Task: estimate the DFT (r2SCAN) result for the (100) surface of VIrGe [F-43m] (ending in Ir over VGe and, on the other side, ending in VGe over Ir).
Answer: average surface energy 2.75 J m-2 and mean tensile surface stress τ (in-plane average) 3.1 N/m

Q: What does DFT (r2SCAN) give for a (103)-oriented SrMnRhGe2 surface [I-4m2] (Rh termination above Ge and, on the other side, Mn termination above Ge)?
A: The average surface energy is 1.02 J m-2 and the mean tensile surface stress τ (in-plane average) is 0.1 N/m.

Q: What does DFT (r2SCAN) give for the (110) surface of magnetite (Fe3O4) [Fd-3m] (ending in FeO2 over Fe2O2 and, on the other side, ending in Fe2O2 over FeO2)?
A: The average surface energy is 1.24 J m-2 and the mean tensile surface stress τ (in-plane average) is -0.7 N/m.

Task: estimate the DFT (r2SCAN) result for a (10-11)-oriented YMg2 Laves phase surface (2 Mg termination above Mg and, on the other side, Y termination above YMg).
Answer: average surface energy 1.03 J m-2 and mean tensile surface stress τ (in-plane average) 0.3 N/m

Q: What does DFT (r2SCAN) give for the (100) surface of YSc2AlC [P4/mmm] (ending in ScAl over YScC and, on the other side, ending in YScC over ScAl)?
A: The average surface energy is 1.44 J m-2 and the mean tensile surface stress τ (in-plane average) is 0.9 N/m.

Q: What does DFT (r2SCAN) give for a (101)-oriented CuIn2AsS2 surface [I-4m2] (S termination above In and, on the other side, In termination above As)?
A: The average surface energy is 0.57 J m-2 and the mean tensile surface stress τ (in-plane average) is 0.2 N/m.

Task: estimate the DFT (r2SCAN) result for a (0001)-oriented C14 Laves phase TiFe2 surface (3 Fe termination above Ti and, on the other side, Ti termination above Fe).
Answer: average surface energy 2.61 J m-2 and mean tensile surface stress τ (in-plane average) 1.0 N/m

Q: What does DFT (r2SCAN) give for a (001)-oriented Ti3Ta3Si4 surface [Amm2] (Ti2Si2 termination above Si and, on the other side, Si termination above Ti)?
A: The average surface energy is 2.66 J m-2 and the mean tensile surface stress τ (in-plane average) is 2.1 N/m.

Task: estimate the DFT (r2SCAN) result for a (11-20)-oriented Sm2Mn12P7 surface [P-6] (Sm (out of Sm2P) termination above P and, on the other side, Mn termination above SmP (out of Sm2P) and Mn).
Answer: average surface energy 1.54 J m-2 and mean tensile surface stress τ (in-plane average) 0.2 N/m

Task: estimate the DFT (r2SCAN) result for the (001) surface of Sr2AgIrO6 [P-1] (ending in O over O and AgIrO and, on the other side, ending in Sr2O2 over O and AgIrO2).
Answer: average surface energy 0.98 J m-2, depth of empty surface states below the conduction band minimum 0.15 eV and mean tensile surface stress τ (in-plane average) 0.6 N/m

Task: estimate the DFT (r2SCAN) result for the (110) surface of kesterite Cu2ZnSnSe4 [I-4] (ending in CuSnSe2 over Se and, on the other side, ending in Se over CuZn).
Answer: average surface energy 0.47 J m-2 and mean tensile surface stress τ (in-plane average) 0.5 N/m

Q: What does DFT (r2SCAN) give for the (10-11) surface of Ca5V3O12(O2) [P63/m] (ending in O (out of 4 O) over half a plane of Ca, half a plane of O and CaVO and, on the other side, ending in half a plane of O over half a plane of Ca, 3 O (out of 4 O) and CaVO)?
A: The average surface energy is 0.73 J m-2 and the mean tensile surface stress τ (in-plane average) is 0.6 N/m.

Task: estimate the DFT (r2SCAN) result for a (100)-oriented CaTaRh2 surface [P4/mmm] (CaTa termination above 2 Rh and, on the other side, 2 Rh termination above CaTa).
Answer: average surface energy 1.98 J m-2 and mean tensile surface stress τ (in-plane average) 0.1 N/m

Q: What does DFT (r2SCAN) give for a (110)-oriented Al8Si surface [I4/mmm] (Al2Si termination above 3 Al and, on the other side, 3 Al termination above 3 Al)?
A: The average surface energy is 1.01 J m-2 and the mean tensile surface stress τ (in-plane average) is 2.2 N/m.

Q: What does DFT (r2SCAN) give for a (110)-oriented La2Ni2Al surface [C2/c] (2 La termination above Ni and, on the other side, Ni termination above La)?
A: The average surface energy is 1.01 J m-2 and the mean tensile surface stress τ (in-plane average) is 1.5 N/m.

Q: What does DFT (r2SCAN) give for a (11-21)-oriented h-zirconium ruthenium phosphide surface [P-62m] (RuP termination above Zr and, on the other side, 2 P termination above 2 Zr)?
A: The average surface energy is 1.76 J m-2 and the mean tensile surface stress τ (in-plane average) is 1.3 N/m.